Q: What does ωB97M-V/SMD//B3LYP-D4 give for the aqueous cleavage of the Si-N bond of SiF2-NH in the ring SiF2NH(SiH2NH)3 (a cluster model of silicon nitride) by water (helped by H3PO4) (3 further explicit waters, etchant at 1 mol/L, associative path) (remark: this method missed its lab check)?
A: The Gibbs free energy of intermediate 7 (adduct) relative to the separated reactants at 25 °C is 9.5 kJ mol⁻¹, the Gibbs energy of the eighth transition state relative to the separated reactants (H transfer, 25 °C) is 14.1 kJ/mol, the Gibbs energy of the eighth intermediate relative to the separated reactants (adduct, 25 °C) is -0.9 kJ/mol, the Gibbs energy of the ninth transition state relative to the separated reactants (Si-N breaks, 25 °C) is 22.8 kJ/mol and the ΔG_PC relative to isolated reactants (T = 25 °C) is -37.3 kJ mol⁻¹.